formula & symmetry & system & theory & remark & result \\
\hline
Co$_4$Si$_3$Ge & Cm & - & M06-SX & - & D(E) averaged from about 0.4 eV below to about 0.4 eV above E$_F$ 0.259 states/eV per atom \\
In5AlAs6 & P-1 & - & r2SCAN+D3(BJ) & - & D(E) averaged from about 0.4 eV below to about 0.4 eV above E$_F$ 0.472 states/eV per atom \\
Sn2GeTe2Se2 & C2/m & - & LDA & - & D(E) averaged from about 0.4 eV below to about 0.4 eV above E$_F$ 0.372 states/eV per atom; G$_{Hill}$ 16.10 GPa; Hill-averaged Young's modulus 43.81 GPa; Γ-point frequency of the computational cell's topmost phonon branch 179.7 cm⁻¹; formation energy referenced to the C2/m phases of Sn$_2$GeTe$_4$ and Sn$_2$GeSe$_4$ 12.78 meV/atom; VRH Poisson's ratio 0.360 \\
TaTi$_2$O$_6$ & P4$_2$/mnm & fluorine substitutional on oxygen (site 1 of 2), 1 in 24 & PBEsol & - & D(E) averaged from about 0.4 eV below to about 0.4 eV above E$_F$ 0.512 states/eV per atom; spin polarization near the Fermi level 41.15 %; total spin moment per cell 4.424 μB; max. atomic spin moment m$_s$ 0.400 μB \\
MgScIrPt & P4mm & - & TM & - & D(E) averaged from about 0.4 eV below to about 0.4 eV above E$_F$ 0.261 states/eV per atom \\
palladium monotelluride & R3m & bismuth substitutional on tellurium, 16.7% Bi & LDA & - & D(E) averaged from about 0.4 eV below to about 0.4 eV above E$_F$ 0.411 states/eV per atom \\
Au5In8Sb2 & Cm & neutral In vacancy (site 4 of 8), 45-atom cell & vdW-DF3-opt2 & doubtful & D(E) averaged from about 0.4 eV below to about 0.4 eV above E$_F$ 0.351 states/eV per atom \\
LiCa$_2$RuO$_6$ & P2$_1$/c & - & MGGAC & - & D(E) averaged from about 0.4 eV below to about 0.4 eV above E$_F$ 0.316 states/eV per atom; spin polarization near the Fermi level 89.71 %; max. atomic spin moment m$_s$ 0.861 μB \\
WV$_2$IrO$_8$ & Imm2 & indium substitutional on vanadium (site 2 of 2), 1 in 6 & HSE06 & - & D(E) averaged from about 0.4 eV below to about 0.4 eV above E$_F$ 0.002 states/eV per atom; total spin moment per cell 7 μB; max. atomic spin moment m$_s$ 1.563 μB \\
MgHfAl$_2$ & P4/mmm & neutral missing magnesium atom, 32-atom cell & PBEsol & - & D(E) averaged from about 0.4 eV below to about 0.4 eV above E$_F$ 0.339 states/eV per atom \\
Hf$_3$TiV$_6$Mo$_4$ & Cm & - & r2SCAN & - & D(E) averaged from about 0.4 eV below to about 0.4 eV above E$_F$ 1.260 states/eV per atom; formation energy referenced to the R-3m phases of Ti$_2$V$_3$Mo$_2$ and Hf$_2$V$_3$Mo$_2$ 1.162 meV/atom \\
Zr$_4$RhGa & I422 & - & PBEsol & - & D(E) averaged from about 0.4 eV below to about 0.4 eV above E$_F$ 1.028 states/eV per atom \\
Mn$_2$RuZnN & P4/mmm & magnesium substitutional on zinc, 1 in 8 & HSE06 & - & D(E) averaged from about 0.4 eV below to about 0.4 eV above E$_F$ 0.306 states/eV per atom; spin polarization near the Fermi level -16.32 %; total spin moment per cell 5.028 μB; max. atomic spin moment m$_s$ 3.680 μB \\
Pt2Cu5Ge & Pbam & neutral Cu-on-Ge antisite, 32-atom cell & HSE06 & - & D(E) averaged from about 0.4 eV below to about 0.4 eV above E$_F$ 0.224 states/eV per atom \\
LuScPd$_2$ & Immm & - & PBEsol & - & D(E) averaged from about 0.4 eV below to about 0.4 eV above E$_F$ 0.638 states/eV per atom \\
Sr$_2$Au$_3$Zn$_4$Al & P-4m2 & neutral native gold interstitial, 30-atom cell & HSE06 & - & D(E) averaged from about 0.4 eV below to about 0.4 eV above E$_F$ 0.370 states/eV per atom \\
TaMoS$_3$Te & Imm2 & neutral tantalum antisite on the molybdenum site, 24-atom cell & r2SCAN & doubtful: the cells may differ in a second way, such as a distortion that only some of them made, so their differences needn't come from the stated change & D(E) averaged from about 0.4 eV below to about 0.4 eV above E$_F$ 0.346 states/eV per atom \\
Ru2Al3 & I4/mmm & Bi substituting for Al (next to 6 Al and 8 Ru), 1 in 15 & HSE06 & - & D(E) averaged from about 0.4 eV below to about 0.4 eV above E$_F$ 0.178 states/eV per atom \\
VPt$_8$ & I4/mmm & - & LDA & - & D(E) averaged from about 0.4 eV below to about 0.4 eV above E$_F$ 1.012 states/eV per atom \\
SrCa3Cu4 & P3m1 & - & r2SCAN+D3(BJ)-ATM & - & D(E) averaged from about 0.4 eV below to about 0.4 eV above E$_F$ 0.580 states/eV per atom \\
CaPtP & P213 & - & r2SCAN & - & D(E) averaged from about 0.4 eV below to about 0.4 eV above E$_F$ 0.314 states/eV per atom \\
La$_6$SnSb & P4/mmm & neutral missing tin atom, 32-atom cell & r2SCAN & - & D(E) averaged from about 0.4 eV below to about 0.4 eV above E$_F$ 1.196 states/eV per atom \\
V4Au2CN & P-3m1 & - & HSE06 & - & D(E) averaged from about 0.4 eV below to about 0.4 eV above E$_F$ 0.464 states/eV per atom \\
Co$_2$AgS$_4$ & I4$_1$/amd & selenium substitutional on sulfur, 1 in 16 & HSEsol & - & D(E) averaged from about 0.4 eV below to about 0.4 eV above E$_F$ 0.313 states/eV per atom \\